DFT results

hydroxylated (0001) slab of wurtzite ZnO (bridging OH: 5.6 nm⁻²), surface O atom (bonded to Zn, and to Si of the adsorbate; 0.1 Å above the adsorbate-free surface's top heavy atom) beside the adsorbed product of the step O-H* + SiH(NMe2)3 → O-SiH(NMe2)2* + HNMe2, coverage 0.92 per nm²
functional: PBEsol ΔSCF on r²SCAN+rVV10 geometries
remark: its lab check passed, but had no case like this; the slab has an unscreened polarization field; the slab's own field lowers the top's lines by roughly 0.2 eV against the substrate's; the product may have lower forms
O 1s core-level binding energy (CLBE, from the surface's pre-adsorption vacuum level, aligned to one measured peak): 533.85 eV
O 1s binding energy shift relative to the substrate peak: 0.32 eV

α-cristobalite SiO$_2$(101) surface with 4.9 single silanol groups per nm², O atom (in a molecule with no bond to the surface; bonded to B and C; accepting an H bond from O; one of 3 alike) of intact adsorbed B(OMe)3, coverage 0.61 per nm²
functional: PBEsol ΔSCF on r²SCAN+rVV10 geometries
remark: its lab check passed, but had no case like this
O 1s core-level binding energy (CLBE, from the surface's pre-adsorption vacuum level, aligned to one measured peak): 539.14 eV
O 1s binding energy shift relative to the substrate peak: 1.20 eV